Simulation summary

formula	system	theory	remark	minimum In–O bond length [angstrom]	largest bonded In–O distance [angstrom]
bare bixbyite In2O3(111)	surface In atom (bonded to 5 O; 0.9 Å below the adsorbate-free surface's top heavy atom) beside intact adsorbed MoF6, coverage 0.56 per nm²	r²SCAN+rVV10	partly dissociated, with a bond stretched by over 18%; at best metastable, as a reacted form is lower; a bond of the surface opens	2.11	2.20